Task: estimate the r2SCAN+rVV10 result for γ-titanium aluminide (P4/mmm) (-2% uniaxial strain along [001]).
Answer: average DOS within approximately ±0.2 eV of the Fermi level 0.804 states/eV per atom, average vF 4.062 10⁵ m/s, energy relative to the unstrained structure 2.725 meV per atom and uniaxial stress σ (positive in tension) -2.484 GPa

Task: estimate the PBEsol result for BaAlIn3 (I4mm) (remark: doubtful).
Answer: Drude plasma energy ħω_p along the c axis 2.590 eV

Q: What does HSE06 give for YBiO4 (C2/c)?
A: The cell volume per atom is 13.1 Å³/atom.

Task: estimate the PBEsol result for Ba2FeO2F2 (I4/mmm).
Answer: E_form -2.68 eV atom⁻¹

Q: What does PBEsol give for Hf2FeCu (Fm-3m)?
A: The E_form is -0.21 eV atom⁻¹.

Q: What does HSE06 give for MgHf3N4 (Pm-3m) (+2.4% shear strain between [001] and [110])?
A: The wavenumber of the lowest-lying optical phonon at the Brillouin zone centre (negative if imaginary) is 142.4 cm^-1.

Task: estimate the PET-MAD-S 1.6 (machine-learned potential) result for MoWRh4Cu2 (Cmmm).
Answer: polycrystalline transverse sound velocity 2.648 km/s and elastic Debye temperature θD 369.8 K

Q: What does HSE06 give for SrAl2PtPb (I4mm)?
A: The cell volume per atom is 22.8 Å³/atom.

Q: What does r2SCAN give for Mo3Ir (Pm-3n) (+2% uniaxial strain along [111], other dimensions held)?
A: The wavenumber of the lowest-lying optical phonon at the Brillouin zone centre (negative if imaginary) is 78.97 cm^-1.

Task: estimate the r2SCAN result for Sc6InGaN8 (R3m).
Answer: wavenumber of the lowest-lying optical phonon at the Brillouin zone centre (negative if imaginary) 68.65 cm^-1, κl,avg (300 K) 8.554 W m⁻¹ K⁻¹, κ_lat ⊥ c at 300 K 9.849 W m⁻¹ K⁻¹ and isotopically pure lattice thermal conductivity κ_pure at 300 K, averaged over x, y and z 8.571 W m⁻¹ K⁻¹

Task: estimate the PET-OMat-S (machine-learned potential) result for B3As2Sb (P3m1) (-0.75% biaxial strain in the (10-10) plane).
Answer: κl,avg (300 K) 291.3 W m⁻¹ K⁻¹, κ_lat ⊥ c at 300 K 348.9 W m⁻¹ K⁻¹, lattice thermal conductivity κL along c at 300 K 176.0 W m⁻¹ K⁻¹ and isotopically pure lattice thermal conductivity κ_pure at 300 K, averaged over x, y and z 340.9 W m⁻¹ K⁻¹

Q: What does LDA give for PtCu2Al (P4/mmm)?
A: The average DOS within approximately ±0.2 eV of the Fermi level is 0.386 states/eV per atom, the average vF is 6.467 10⁵ m/s, the Voigt–Reuss–Hill shear modulus is 70.50 GPa, the Young's modulus E in the Hill approximation is 189.7 GPa, the c11 is 264.8 GPa and the c12 is 191.7 GPa.